According to r²SCAN+rVV10, a free-standing slab model of the anatase (I41/amd) TiO$_{2}$ (001) surface containing 6 cation layers (2×2 cell, with 1 × (3 O replaced by 2 N) on each face per 57 Å² cell) (remark: not checked against measurements) has a bulk-referenced out-of-plane strain between cation planes 1 and 2 (labeled from the surface, two-face average) of -7.8 %, a bulk-referenced out-of-plane strain between cation planes 2 and 3 (labeled from the surface, two-face average) of 0.1 % and a bulk-referenced out-of-plane strain between cation planes 3 and 4 (labeled from the surface, two-face average) of 0.4 %. According to r²SCAN with semicore states, an O atom (bonded to 1 In, 2 Ga and 1 Zn at 1.87 to 2.31 Å) in a-InGaZnO (In:Ga:Zn = 2:1:1) (defect-free, melt-quenched sample 7) (remark: such values missed their lab check; a learned potential made the glass) has a C_Q(¹⁷O) of 2.97 MHz.